Calculated properties

Formula; Space group; System; Method; Remark; Result
CoMg₆Sn₂; P6̄2m; Cu_Mg center (13-fold site), 1/18 substitution; HSE06; -; electronic DOS in a window of about ±0.4 eV centered on the Fermi energy 0.289 states/eV per atom
Mg₅Zn; R32; Ga_Zn center, 1/8 substitution; PBEsol; -; electronic DOS in a window of about ±0.4 eV centered on the Fermi energy 0.346 states/eV per atom
Ga₅HfMg₂; C2/m; -; r2SCAN; doubtful; electronic DOS in a window of about ±0.4 eV centered on the Fermi energy 0.336 states/eV per atom
rock-salt indium nitride; Fm3̄m; F_N center, dopant: F, 25%; PBEsol; -; electronic DOS in a window of about ±0.4 eV centered on the Fermi energy 0.214 states/eV per atom
Ni₂Si₂TiZr; Amm2; -; BLYP; -; electronic DOS in a window of about ±0.4 eV centered on the Fermi energy 0.681 states/eV per atom
Rh14CuAl; P4/mmm; neutral Al-on-Rh antisite (site 4 of 5), 32-atom cell; HISS; -; electronic DOS in a window of about ±0.4 eV centered on the Fermi energy 0.639 states/eV per atom
FeGeMg₂Rh₄; P4/mmm; -; PBEsol; -; "electronic DOS in a window of about ±0.4 eV centered on the Fermi energy 0.348 states/eV per atom; near-EF spin polarization -4.66 %; largest local magnetic moment (spin contribution) 3.294 μB"
NbIr3; Pm-3m; Zn substituting for Ir, 1 in 24; HISS; -; electronic DOS in a window of about ±0.4 eV centered on the Fermi energy 0.247 states/eV per atom
Ca₂InNi₄Sb₃; C222; La_Ca center, 1/6 substitution; r2SCAN; -; electronic DOS in a window of about ±0.4 eV centered on the Fermi energy 0.533 states/eV per atom
L12 CrPt3; Pm-3m; As substituting for Cr, 1 in 8; HSE06; doubtful: the run may have ended in a false, metastable or unconverged electronic or spin state; "electronic DOS in a window of about ±0.4 eV centered on the Fermi energy 0.764 states/eV per atom; near-EF spin polarization 32.89 %; net spin magnetization integrated over the cell 24.54 μB; largest local magnetic moment (spin contribution) 3.497 μB"
SrRh6SiAs3; P-6m2; neutral As vacancy, 33-atom cell; r2SCAN; -; electronic DOS in a window of about ±0.4 eV centered on the Fermi energy 0.445 states/eV per atom
Al₄Cu₃La₂Zn; P4̄m2; -; r2SCAN; -; electronic DOS in a window of about ±0.4 eV centered on the Fermi energy 0.532 states/eV per atom